AuCuFe₂P₂ (P-4m2) by MACE-MPA-0 (machine-learned potential) -> formation energy from the elements 0.14 eV/atom
ordered ZnS₀.₅Se₀.₅ (P3m1), (0001) in-plane biaxial strain of -1.2% by GGA-PBEsol -> energy relative to the unstrained structure 2.942 meV/atom, average in-plane stress (tensile positive) -1.764 GPa